Compound & Space group & System & Functional & Remark & Result \\
\hline
diamond cubic Si & - & germanium interstitial defect, net spin 0 μB at charge 0 and 1 μB at charge -1 & HSE06 + one-dimensional multiphonon theory & one charge would lose its carrier to a band; such values missed their lab check badly, and real capture can be far faster & direct multiphonon-emission cross section for conduction-band electron capture at 300 K, q = 0 2.9e-15 cm²; direct multiphonon-emission cross section for conduction-band electron capture at 150 K, q = 0 3.5e-15 cm²; direct multiphonon-emission cross section for conduction-band electron capture at 450 K, q = 0 2.4e-15 cm²; direct multiphonon rate coefficient for electron capture at T = 300 K into the defect with initial charge q = 0 6.1e-08 cm³/s; activation energy of the electron capture cross-section near 300 K, charge state 0 -0.01 eV \\
4H-SiC & P6₃mc & iron interstitial defect, net spin 0 μB at charge +2 and 1 μB at charge +1, in a metastable form at charge +1 & DD-r2SCAN + one-dimensional multiphonon theory with HSE06 coupling & a lower electronic state was found; from an extrapolated curve; other routes probably dominate; such values missed their lab check badly, and real capture can be far faster & direct multiphonon-emission cross section for conduction-band electron capture at 300 K, q = +2 1.2e-23 cm² \\
hexagonal GaN & - & vacancy–vacancy defect pair (V_Ga–V_N), net spin 1 μB at charge -1 and 0 μB at charge -2 & HISS + one-dimensional multiphonon theory with HSE06 coupling & such values missed their lab check badly, and real capture can be far faster & direct multiphonon-emission cross section for conduction-band electron capture at 300 K, q = -1 2e-21 cm² \\
beta-Ga2O3 & C2/m & C on O's site, on the O site with 4 Ga neighbours at a mean 2.01 Å, net spin 1 μB at charge -1 and 0 μB at charge -2, in a metastable form at charge -1 & HSE06 + one-dimensional multiphonon theory & the host also self-traps holes; from an extrapolated curve; other routes probably dominate; such values missed their lab check badly, and real capture can be far faster & direct multiphonon-emission cross section for valence-band hole capture at 300 K, q = -2 1.1e-24 cm²; direct multiphonon-emission cross section for valence-band hole capture at 450 K, q = -2 2e-23 cm²; Cp (300 K, direct multiphonon capture, defect charge q = -2 before capture) 6.4e-18 cm³/s \\
alpha-quartz SiO₂ & P3₂21 & gallium–hydrogen defect pair (Ga_Si–Hᵢ), net spin 1 μB at charge +1 and 0 μB at charge 0 & HISS + one-dimensional multiphonon theory with HSE06 coupling & from an extrapolated curve; such values missed their lab check badly, and real capture can be far faster & direct multiphonon-emission cross section for valence-band hole capture at 300 K, q = 0 2.1e-15 cm² \\
diamond-cubic Ge & - & substitutional nitrogen impurity, net spin 0 μB at charge +1 and 1 μB at charge 0 & DD-r2SCAN + one-dimensional multiphonon theory with HSE06 coupling & other routes probably dominate; depends on where the coupling is taken; such values missed their lab check badly, and real capture can be far faster & direct multiphonon-emission cross section for valence-band hole capture at 300 K, q = 0 2.4e-22 cm² \\
β-Si₃N₄ & - & tantalum dopant on a silicon site, net spin 1 μB at charge 0 and 0 μB at charge -1 & r2SCAN + one-dimensional multiphonon theory with HSE06 coupling & the spin is unsure; a lower electronic state was found; from an extrapolated curve; other routes probably dominate; such values missed their lab check badly, and real capture can be far faster & direct multiphonon-emission cross section for valence-band hole capture at 300 K, q = -1 3.1e-24 cm² \\
baddeleyite-type HfO₂ & - & strontium–hydrogen defect pair (Sr_Hf–Hᵢ), net spin 1 μB at charge -2 and 0 μB at charge -3 & HISS + one-dimensional multiphonon theory with HSE06 coupling & one charge is never the lowest (negative U); the pair isn't bound at some charges; one vibration describes it poorly; depends on where the coupling is taken; such values missed their lab check badly, and real capture can be far faster & direct multiphonon-emission cross section for conduction-band electron capture at 300 K, q = -2 1.6e-19 cm² \\
InGaZnO4 & P2/m & Li on Zn's site next to a vacancy of In, with its cations ordered, on the In site with 6 O neighbours at a mean 2.19 Å, net spin 2 μB at charge -2 and 1 μB at charge -3 & HISS + one-dimensional multiphonon theory with HSE06 coupling & one charge is never the lowest (negative U); the pair isn't bound at some charges; from an extrapolated curve; near or past the s-wave limit, so it only shows fast capture; such values missed their lab check badly, and real capture can be far faster & direct multiphonon-emission cross section for valence-band hole capture at 300 K, q = -3 8.7e-15 cm² \\
bixbyite In₂O₃ & Ia3̄ & oxygen self-interstitial, net spin 1 μB at charge -1 and 0 μB at charge -2 & HSE06 + one-dimensional multiphonon theory & one charge is never the lowest (negative U); the host also self-traps holes; from an extrapolated curve; other routes probably dominate; such values missed their lab check badly, and real capture can be far faster & direct multiphonon-emission cross section for valence-band hole capture at 300 K, q = -2 1.1e-16 cm²; direct multiphonon-emission cross section for valence-band hole capture at 150 K, q = -2 4.3e-17 cm²; direct multiphonon-emission cross section for valence-band hole capture at 450 K, q = -2 3.6e-16 cm²; Cp (300 K, direct multiphonon capture, defect charge q = -2 before capture) 6e-10 cm³/s; Ea of the hole-capture cross-section σp(T) around 300 K (initial charge state q = -2) 0.06 eV \\
alpha-Al2O3 & R-3c & interstitial O, net spin 1 μB at charge +1 and 0 μB at charge 0 & DD-r2SCAN + one-dimensional multiphonon theory with HSE06 coupling & the carrier changes its orbital on the way; from an extrapolated curve; near or past the s-wave limit, so it only shows fast capture; depends on where the coupling is taken; such values missed their lab check badly, and real capture can be far faster & direct multiphonon-emission cross section for valence-band hole capture at 300 K, q = 0 4.5e-14 cm² \\
HfSiO4 & I41/amd & P on Si's site, net spin 1 μB at charge 0 and 0 μB at charge -1 & HISS + one-dimensional multiphonon theory with HSE06 coupling & one charge is never the lowest (negative U); it has rearranged away from the named sites; one vibration describes it poorly; near or past the s-wave limit, so it only shows fast capture; such values missed their lab check badly, and real capture can be far faster & direct multiphonon-emission cross section for conduction-band electron capture at 300 K, q = 0 2.2e-12 cm² \\
monoclinic ZrO₂ & - & germanium dopant on a zirconium site, net spin 1 μB at charge +1 and 0 μB at charge 0 & DD-r2SCAN + one-dimensional multiphonon theory with HSE06 coupling & the host also self-traps holes; from an extrapolated curve; such values missed their lab check badly, and real capture can be far faster & direct multiphonon-emission cross section for valence-band hole capture at 300 K, q = 0 6.5e-16 cm² \\